## melt-quenched amorphous Fe65B25Ta10
r2SCAN meta-GGA results
remark: a learned potential made the glass
harmonic heat capacity (500 K): 0.406 J/(g K)
harmonic heat capacity (600 K): 0.414 J/(g K)

## glassy 69TiO2–14.9Nb2O5–16.1HfO2 (mol%)
r²SCAN+rVV10 results
remark: a learned potential made the glass
harmonic heat capacity (500 K): 0.611 J/(g K)
harmonic heat capacity (600 K): 0.634 J/(g K)

## glassy Si0.81B0.19O0.455N0.967
r²SCAN+rVV10 results
remark: a learned potential made the glass
harmonic heat capacity (100 K): 0.190 J/(g K)
harmonic heat capacity (150 K): 0.343 J/(g K)
harmonic heat capacity (200 K): 0.485 J/(g K)
harmonic heat capacity (250 K): 0.611 J/(g K)
harmonic heat capacity (300 K): 0.719 J/(g K)
harmonic heat capacity (400 K): 0.885 J/(g K)

## glassy H25.8N43.4Si30.8 (ρ = 2.3 g/cm³)
r²SCAN+rVV10 results
remark: a learned potential made the glass
harmonic heat capacity (100 K): 0.215 J/(g K)
harmonic heat capacity (150 K): 0.389 J/(g K)
harmonic heat capacity (200 K): 0.553 J/(g K)
harmonic heat capacity (250 K): 0.701 J/(g K)
harmonic heat capacity (300 K): 0.828 J/(g K)
harmonic heat capacity (400 K): 1.02 J/(g K)

## amorphous Si64Al27Ti9 oxide
r²SCAN+rVV10 results
remark: a learned potential made the glass
harmonic heat capacity (100 K): 0.262 J/(g K)
harmonic heat capacity (150 K): 0.415 J/(g K)
harmonic heat capacity (200 K): 0.543 J/(g K)
harmonic heat capacity (250 K): 0.650 J/(g K)
harmonic heat capacity (300 K): 0.739 J/(g K)
harmonic heat capacity (400 K): 0.872 J/(g K)

## glassy 90.7SiO2–9.3La2O3 (mol%)
r²SCAN+rVV10 results
remark: a learned potential made the glass
harmonic heat capacity (100 K): 0.229 J/(g K)
harmonic heat capacity (150 K): 0.345 J/(g K)
harmonic heat capacity (200 K): 0.440 J/(g K)
harmonic heat capacity (250 K): 0.518 J/(g K)
harmonic heat capacity (300 K): 0.584 J/(g K)
harmonic heat capacity (400 K): 0.682 J/(g K)

## glassy 65.2HfO2–8.7Al2O3–17.4ZrO2–8.7SiO2 (mol%)
r²SCAN+rVV10 results
remark: a learned potential made the glass
harmonic heat capacity (500 K): 0.401 J/(g K)
harmonic heat capacity (600 K): 0.417 J/(g K)

## amorphous Al28Si27K25B20 oxide
r²SCAN+rVV10 results
remark: a learned potential made the glass
harmonic heat capacity (100 K): 0.334 J/(g K)
harmonic heat capacity (150 K): 0.476 J/(g K)
harmonic heat capacity (200 K): 0.593 J/(g K)
harmonic heat capacity (250 K): 0.690 J/(g K)
harmonic heat capacity (300 K): 0.771 J/(g K)
harmonic heat capacity (400 K): 0.892 J/(g K)